- TlHCl2 (P21/m), 2D sheet, 3 layers: HSE06 calculated energy gap 4.18 eV
- TiVO4 (Pca21): PBE0 maximum atom-resolved spin moment 0.831 Bohr magnetons
- InBr3 (C2/m), 2D sheet, 3 layers: PBEsol+D3 calculated direct gap E_g,dir 2.554 eV
- H6SeSBr2 (R3m): r²SCAN+D3(BJ) (remark: doubtful: it relaxed to a cell whose proportions differ from the given one's by over 8%) enthalpy of formation -0.27 eV/atom
- Sn2GeSi (I-42d), neutral Si-on-Ge antisite, 32-atom cell, from the pure elements: PBEsol formation enthalpy 0.23 eV
- Sc5Se4 (I4/m), neutral scandium-site vacancy (V_{Sc}) (4-fold site), 27-atom cell, Sc-rich: r²SCAN formation enthalpy 0.67 eV
- Lu2TaNbO8 (P2), lutetium-site titanium (Ti_{Lu}) (site 2 of 2), 1 in 4: HISS calculated E_gap (HOMO-LUMO) 3.666 eV, net magnetic moment of the simulation cell (spin only) 1 Bohr magnetons, maximum atom-resolved spin moment 0.733 Bohr magnetons
- KMgCl3 (P4/mbm), neutral chlorine-site vacancy (V_{Cl}) (2-fold site), 40-atom cell: PBEsol net magnetic moment of the simulation cell (spin only) 1 Bohr magnetons, maximum atom-resolved spin moment 0.061 Bohr magnetons